First-principles data

As1 Cu1 K2 (Cmcm); DFT-HSE06; calculated band-gap energy 1.88 eV
Ga1 Ge4 In1 Li3 Pd3 (Pbam); DFT-r2SCAN; calculated band-gap energy 0.00 eV
F1 Tl1 (Fm$\bar{3}$m); optB86b-vdW; calculated band-gap energy 2.09 eV
S3 Sn1 Tl4 (I4cm); DFT-HSE06; calculated band-gap energy 1.04 eV
Ba7 Hf1 O21 Sn6 (R$\bar{3}$); DD-r2SCANH with spin-orbit coupling; calculated band-gap energy 4.50 eV
NaLi(N3)2 (C2/m); r2SCAN+rVV10; calculated band-gap energy 4.37 eV
MgZnAs4 (F222); r2SCAN+rVV10; calculated band-gap energy 1.42 eV
Br2 Cl1 K1 (P2$_1$/m); r2SCAN+rVV10; calculated band-gap energy 2.06 eV
Cl1 O3 Rb1 U1 (C2/m); DFT-HSE06; calculated band-gap energy 3.82 eV
K2 Na1 Sb1 (Cmcm); DFT-HSE06; calculated band-gap energy 0.83 eV
LiGaH4 (P21/c); r2SCAN+rVV10; calculated band-gap energy 2.19 eV
CdAs2 (I4122); HSE06 with spin-orbit coupling; calculated band-gap energy 0.92 eV; vs experiment: band gap = 1.0 eV (298 K)
Ba1 C1 N2 (R$\bar{3}$m); DFT-r2SCAN; calculated band-gap energy 3.19 eV
Ca1 Na5 Sb1 Sn1 (P$\bar{6}$m2); G0W0 with spin-orbit coupling; calculated band-gap energy 0.78 eV
Cd4 Pd1 Pt4 (I4/mmm); DFT-r2SCAN; calculated band-gap energy 0.00 eV
Cl6 Cs1 K2 Tb1 (R3); DFT-PBEsol (remark: 4f levels left out); calculated band-gap energy 5.36 eV
K1 N2 Na1 O4 (Fddd); DFT-HSE06; calculated band-gap energy 4.51 eV
Ga1 H2 I2 N1 (P2$_1$2$_1$2$_1$); DFT-HSE06; calculated band-gap energy 4.24 eV
K5 Nb4 O15 Sb1 (Cm); DFT-HSE06; calculated band-gap energy 3.46 eV
LuTiO3Cl (C2/m); DFT-HSE06; calculated band-gap energy 4.85 eV
Cs2 Na1 Sb1 Se4 (I$\bar{4}$2m); GW (G0W0 from r2SCAN); calculated band-gap energy 3.38 eV
O9 Ti3 Y2 (Cc); DFT-HSE06; calculated band-gap energy 3.91 eV
Cs2Ta3ReO12 (R3m); DFT-HSE06; calculated band-gap energy 3.47 eV
Pb7O(BO3)(CO3)3(OH)3 (P63mc); DFT-HSE06; calculated band-gap energy 4.43 eV